Calculations on molecular O2 at an interstitial site in a-In-Zn-O (In:Zn atomic ratio 2:1) with HSE06 (remark: a learned potential made the glass; not checked against measurements, and a related check on crystals missed) yield a standard deviation over sites beside voids of the transition level (0/-1) of 0.27 eV.